Calculations on Fm-3m BaF2(111) on R3m InSe(0001) with r2SCAN+rVV10 with HSE06 band edges yield an E_v(film) - E_v(substrate) of -3.21 eV and an E_c(film) - E_c(substrate) of 4.50 eV.
With r2SCAN+rVV10, we obtain for Pt(111) [Fm-3m] on a Co(10-11) [P63/mmc] substrate, lattice match 4 an ideal work of separation of 4.96 J/m², a shortest nearest-neighbour distance across the interface of 2.45 angstrom and a ΔΦ (film relative to the substrate) of 1.03 eV.
Calculations on GaSe(0001) [P-6m2] on an YCuS2(001) [Pnma] substrate, lattice match 2 with r2SCAN+rVV10 yield an ideal work of separation of 0.293 J/m², a shortest nearest-neighbour distance across the interface of 2.45 angstrom and an interface dipole potential step ΔV of -0.447 eV.
Calculations on Tl2Cu2ZrTiTe6 (space group C2/m) with PBEsol yield a bulk elastic modulus of 36 GPa.
Calculations on NaBr(100) [Fm-3m] on a CaMg2Sb2(10-11) [P-3m1] substrate, lattice match 2 with r2SCAN+rVV10 yield an ideal work of separation of 0.278 J/m², a shortest nearest-neighbour distance across the interface of 2.73 angstrom and an interface dipole potential step ΔV of -0.722 eV.
With r2SCAN+rVV10 with HSE06 band edges, we obtain for a BiAlO3(11-20) [R3c]/Si(110) [Fd-3m] stack an E_v(film) - E_v(substrate) of -2.79 eV and an E_c(film) - E_c(substrate) of -0.225 eV.
With r²SCAN, we obtain for Ta5Ga2N (105) (space group I4/mmm) an electron work function of 4.40 eV.
With r2SCAN+rVV10, we obtain for a Rh(001) coating on corundum-type In2O3(0001) (remark: this method failed a lab check: a work of adhesion's change between two substrates) an ideal work of separation of 1.59 J/m², a W_adh (upper limit 2 × metal surface energy) of 1.59 J/m² and a wetting angle θ of 119 deg.
Calculations on a MgO2H2(0001) [P-3m1]/Si3N4(10-10) [P31c] stack with r2SCAN+rVV10 with HSE06 band edges yield an E_v(film) - E_v(substrate) of -2.67 eV and an E_c(film) - E_c(substrate) of -2.27 eV.
Calculations on Pt5InTe2 (space group I4/mmm) with r²SCAN yield a net magnetization of 0.00 Bohr magnetons per atom.
Calculations on a CaWO4(001) [I41/a]/WO3(001) [P4/nmm] stack with r2SCAN+rVV10 with HSE06 band edges yield an E_v(film) - E_v(substrate) of -0.800 eV and an E_c(film) - E_c(substrate) of 3.12 eV.
Calculations on Pnma Cr3C(011) on P63mc AlN(11-20), fit 2 with r2SCAN+rVV10 yield a shortest nearest-neighbour distance across the interface of 1.90 angstrom and an interface dipole potential step ΔV of 0.892 eV.